{"formula": "Hf₂Si₂N₂O₅ glass", "case": "interstitial B, arithmetic mean over sites", "xc": "HSE", "remark": "this method missed its lab check in oxides; a learned potential made the glass", "vertical level above valence band (charge +2 to +3) [eV]": 0.50, "vertical level below conduction band (charge +2 to +3) [eV]": 3.84, "vertical level above valence band (charge +2 to +1) [eV]": 3.71, "vertical level below conduction band (charge +2 to +1) [eV]": 0.64}